TaCo (Pm-3m) was studied in HSE06 (remark: not the ground state), where its net magnetic moment μ equals 0.97 μB/atom.